DFT results

DFT (r2SCAN) run on LaOS (Cmce) finished: min. optical phonon freq. at Γ (imag. as negative) = 105.9 cm-1, lattice thermal conductivity (κxx + κyy + κzz)/3 at room temperature = 5.842 W m⁻¹ K⁻¹, direction-averaged lattice contribution to the thermal conductivity at room temperature with every element isotopically pure = 5.856 W m⁻¹ K⁻¹
DFT (r2SCAN) run on Ca3GeN3 (R-3) finished: ΔEf = -1.0 eV/atom
AM05 run on 3R delafossite CuO2Y finished: cell volume per atom = 15 Å³/atom
PET-MAD-S 1.6+D3(BJ) (machine-learned potential) run on InAl3Sb2As2 (Cm), +1.6% biaxial strain in the (010) plane, other dimensions held finished: min. optical phonon freq. at Γ (imag. as negative) = 44.20 cm-1